Simulation summary

CsAgTe (C2/m), carriers: both by HSE06 with spin-orbit coupling where it matters, over all directions => mean electron mass 0.24 m_e
tetragonal Ba$_{3}$Mg$_{2}$Cd$_{4}$As$_{6}$ (I4/mmm, #139), carriers: both by HSE06 with spin-orbit coupling where it matters, over all directions => mean electron mass 0.31 m_e
triclinic HgGeF$_{6}$ (P$\bar{1}$, #2) by HSE06 with spin-orbit coupling where it matters => mean electron mass 0.47 m_e
tetragonal Sr$_{4}$Sb$_{2}$Se (I$\bar{4}$2d, #122) by r2SCAN+rVV10, without spin-orbit coupling => mean electron mass 0.45 m_e
monoclinic Ga$_{3}$(SeO$_{4}$)$_{2}$F$_{5}$ (C2/c, #15) by r2SCAN => mean electron mass 0.53 m_e
BCT-ZnO by HSE06 with spin-orbit coupling where it matters => mean electron mass 0.27 m_e; vs expt.: ZnO (P63mc): electron mass 0.27 m_e (mean value)
tetragonal K$_{4}$TeO$_{5}$ (I4, #79) by r2SCAN, without spin-orbit coupling, over all directions => mean electron mass 0.63 m_e
orthorhombic Ba$_{2}$PbTiO$_{6}$ (Pmc2$_{1}$, #26) by r2SCAN, without spin-orbit coupling, over all directions => mean electron mass 0.53 m_e
Be4SiAs2Se3 (I-4m2) by HSE06 with spin-orbit coupling where it matters, over all directions => mean electron mass 0.34 m_e
GeTe3O8 (Ia-3) by r2SCAN, without spin-orbit coupling, over all directions => mean electron mass 1.33 m_e
tetragonal ordered BaMg$_{1.5}$Cd$_{0.5}$As$_{2}$ (P$\bar{4}$m2, #115), carriers: both by HSE06 with spin-orbit coupling where it matters, over all directions => mean electron mass 0.40 m_e
tetragonal ordered InI$_{0.5}$Cl$_{0.5}$ (I$\bar{4}$m2, #119), carriers: electrons by HSE06 with spin-orbit coupling where it matters, over all directions => mean electron mass 0.29 m_e